With harmonic transition-state theory on rev-vdW-DF2, we obtain for NH3* + O* → NH2* + OH* on Ru(0001) (5.9 O/nm² precoverage) (surface cell area 1.02 nm²) (remark: this method missed its lab check on clean surfaces' barriers) a 200 °C forward rate constant per site at unit coverages, log10(k/s⁻¹) of 0.3, a 300 °C forward rate constant per site at unit coverages, log10(k/s⁻¹) of 2.5, a 400 °C forward rate constant per site at unit coverages, log10(k/s⁻¹) of 4.1 and a log10 of the reverse reaction rate per site in s⁻¹ at unit coverages and 300 °C of 9.4.